Formula	Case	Theory	Remark	Result
free-standing (111) slab of polar orthorhombic (Pca21) HfO2 with 3 cation layers	polar c axis, bare surfaces	HSE06 on r²SCAN+rVV10 geometries	not checked against measurements; the k-mesh can miss a band edge	ionisation energy (polarization's positive face) 6.69 eV; ionisation energy (polarization's negative face) 7.95 eV; electron affinity (polarization's positive face) 1.87 eV; electron affinity (polarization's negative face) 3.13 eV; calculated band gap (counting any surface states) 4.82 eV
free-standing (011) slab of polar orthorhombic (Pca21) Hf0.5Zr0.5O2 with 8 cation layers	polarization along the c axis, alternating Hf/Zr layers, OH⁻ added to the positive side and H⁺ to the negative side, 1 of each per 37 Å² surface cell	one-shot HSE06 on r²SCAN+rVV10 orbitals and geometries	this method missed its lab check; sensitive to the arrangement of H; the k-mesh can miss a band edge	ionisation energy (from the bulk band edge, polarization's positive face) 8.15 eV; ionisation energy (from the bulk band edge, polarization's negative face) 6.90 eV
unsupported 5-cation-layer ZrO2 (101) slab cleaved from the tetragonal P42/nmc phase	Miller indices referred to a 3.6 × 3.6 × 5.2 Å cell, NH substituted for O, 4 per 45 Å² surface cell on each side	r²SCAN+rVV10	the same calculation in HSE06 missed its lab check; sensitive to the arrangement of H; the k-mesh can miss a band edge	ionisation energy (from the bulk band edge, mean of both faces) 5.96 eV